[HSE06] Pu (space group Fddd), (010) surface, 12.4 Å film: theoretical band-gap energy = 0.00 eV [observed: bulk Pu (γ, orthorhombic, Fddd): band gap 0 eV (metallic, no gap)]
[HSE06] Na3Ca3AlSb4 (space group P63mc), neutral Na vacancy, 44-atom cell, from the pure elements (remark: doubtful: it includes the strain energy of another functional's geometry): defect formation energy = 1.77 eV
[LDA] CsNaMgO2 (space group C2/c), (001) surface, 9.7 Å film: electron affinity χ = 1.91 eV
[SevenNet-0 (machine-learned potential)] rhombohedral Pt2PdGe4 (space group R-3m, No. 166): average volume per atom = 18.2 Å³ per atom
[PET-OMat-S (machine-learned potential)] tetragonal CaPd4Ge2 (space group P42/mnm, No. 136), lithium-for-palladium substitution (Li_Pd), 1 in 16: substitution energy E_sub = 0.16 eV
[LAK] Si2N2O (space group Cmc21): median optical transition energy = 12.08 eV
[HSE06] Mg2BiPO6 (space group Cmcm), As substituting for P, 1 in 4: lattice parameter a = 7.839 Å, unit cell dimension b = 12.07 Å, c lattice constant = 5.308 Å, average distance from the dopant site to its 4 nearest neighbors = 1.672 Å, change in average atomic volume = 1.548 %
[r2SCAN+SOC] orthorhombic In2Ga5As2Sb5 (space group Imm2, No. 44), neutral vacancy on the gallium sublattice (V_Ga) (site 2 of 3), 28-atom cell, from the pure elements (remark: doubtful: it includes the strain energy of another functional's geometry): defect formation energy = 2.84 eV
[PET-MAD-S 1.6 (machine-learned potential)] La4Ir8Si7Ge (space group I-42m): bulk elastic modulus = 138 GPa
[TM] monoclinic MgZr3Pt2PdAl2 (space group Cm, No. 8): density of states N(E) averaged over approximately EF ± 0.4 eV = 0.575 states/eV per atom
[mBEEF] tetragonal Ta5Fe (space group P4/mmm, No. 123), (1 0 1)-oriented surface, 12.1 Å film: work function φ = 3.67 eV
[r2SCAN] monoclinic ZnAl4GeN6 (space group Cm, No. 8), neutral vacancy on the aluminum sublattice (V_Al) (site 1 of 2), 36-atom cell, from the pure elements: defect formation energy = 9.11 eV
[PBEsol] orthorhombic SiGe (space group Pmma, No. 51): theoretical minimum direct band gap = 0.385 eV
[HSE06] hexagonal ScTiSnN (space group P63mc, No. 186), neutral vacancy on the nitrogen sublattice (V_N), 32-atom cell, from the pure elements (remark: doubtful: it includes the strain energy of another functional's geometry): defect formation energy = 4.45 eV
[r2SCAN+SOC] Sr2MgPd3Ge4 (space group C222), La substituting for Sr, 1 in 6: density of states N(E) averaged over approximately EF ± 0.4 eV = 0.454 states/eV per atom
[SevenNet-0 (machine-learned potential)] Cs2TlH3F6 (space group C2/m): formation energy from the elements = -2.11 eV per atom